{"compound": "Ge2Sb2Se5", "space_group": "P-3m1", "system": "isolated sheet, 2-layer-thick film", "method": "r2SCAN+rVV10", "⟨dNN⟩ [Å]": 2.789, "z_max − z_min of the atomic positions [Å]": 29.49, "average layer-to-layer distance [Å]": 16.17}
{"compound": "A-lanthanum oxide", "system": "(10-11) face, 8.9 Å thick", "method": "DFT-PBEsol", "⟨dNN⟩ [Å]": 2.274, "vertical distance between the film's topmost and bottommost nuclei [Å]": 7.842, "min. internuclear distance [Å]": 2.167}
{"compound": "Al2NP", "space_group": "R-3m", "system": "(11-20) face, 6.3 Å thick", "method": "DFT-PBEsol", "⟨dNN⟩ [Å]": 2.012, "vertical distance between the film's topmost and bottommost nuclei [Å]": 6.253, "min. internuclear distance [Å]": 1.879}
{"compound": "corundum-type indium oxide", "space_group": "R-3c", "system": "(0001) face, 4.8 Å thick", "method": "DFT-PBEsol", "⟨dNN⟩ [Å]": 2.031, "vertical distance between the film's topmost and bottommost nuclei [Å]": 3.125, "min. internuclear distance [Å]": 1.999}
{"compound": "ZrRuN2", "space_group": "R-3m", "system": "(11-20) surface, 6.6 Å film", "method": "DFT-PBE", "⟨dNN⟩ [Å]": 2.118, "vertical distance between the film's topmost and bottommost nuclei [Å]": 4.937, "min. internuclear distance [Å]": 2.100}
{"compound": "C11b CuHf2", "system": "(100) face, 6.3 Å thick", "method": "DFT-PBEsol", "⟨dNN⟩ [Å]": 2.716, "vertical distance between the film's topmost and bottommost nuclei [Å]": 4.574, "min. internuclear distance [Å]": 2.692}
{"compound": "AlGaSb2", "space_group": "Pmc2_1", "system": "(010) face, 15.2 Å thick", "method": "DFT-PBE", "⟨dNN⟩ [Å]": 2.673, "vertical distance between the film's topmost and bottommost nuclei [Å]": 13.23, "min. internuclear distance [Å]": 2.617}
{"compound": "Pb5S4Se", "space_group": "C2/m", "system": "(100) face, 6.2 Å thick", "method": "DFT (r2SCAN)", "⟨dNN⟩ [Å]": 2.727, "vertical distance between the film's topmost and bottommost nuclei [Å]": 4.810, "min. internuclear distance [Å]": 2.691}
{"compound": "chalcopyrite silver aluminum selenide", "system": "(110) face, 6.3 Å thick", "method": "DFT-PBEsol", "⟨dNN⟩ [Å]": 2.406, "vertical distance between the film's topmost and bottommost nuclei [Å]": 4.994, "min. internuclear distance [Å]": 2.310}
{"compound": "β-silicon nitride", "system": "(0001) face, 5.8 Å thick", "method": "DFT (LDA)", "⟨dNN⟩ [Å]": 1.652, "vertical distance between the film's topmost and bottommost nuclei [Å]": 4.798, "min. internuclear distance [Å]": 1.602}
{"compound": "VTiO4", "space_group": "Cmmm", "system": "(100) face, 6.5 Å thick", "method": "DFT-PBE", "⟨dNN⟩ [Å]": 1.832, "vertical distance between the film's topmost and bottommost nuclei [Å]": 6.089, "min. internuclear distance [Å]": 1.737}
{"compound": "TiO2", "system": "(100) film, about 12 Å thick, with Se for the outermost O", "method": "DFT-PBEsol", "⟨dNN⟩ [Å]": 1.880, "z_max − z_min of the atomic positions [Å]": 13.22, "nearest-neighbour separation between a substitutional atom and the host film [Å]": 2.405}
{"compound": "SnGeSe2", "space_group": "R3m", "system": "(11-20) face, 8.2 Å thick", "method": "DFT-PBE", "⟨dNN⟩ [Å]": 2.651, "vertical distance between the film's topmost and bottommost nuclei [Å]": 6.286, "min. internuclear distance [Å]": 2.568}
{"compound": "L10 ZnPt", "system": "(110) face, 8.1 Å thick", "method": "DFT-PBE", "⟨dNN⟩ [Å]": 2.660, "vertical distance between the film's topmost and bottommost nuclei [Å]": 6.288, "min. internuclear distance [Å]": 2.627}
{"compound": "RhGe", "space_group": "Pnma", "system": "(001) surface, 6.5 Å film", "method": "DFT-PBEsol", "⟨dNN⟩ [Å]": 2.434, "vertical distance between the film's topmost and bottommost nuclei [Å]": 5.517, "min. internuclear distance [Å]": 2.432}
{"compound": "IrSbS", "space_group": "Pmn2_1", "system": "(100) face, 3.8 Å thick", "method": "DFT (LDA)", "⟨dNN⟩ [Å]": 2.353, "vertical distance between the film's topmost and bottommost nuclei [Å]": 2.779, "min. internuclear distance [Å]": 2.237}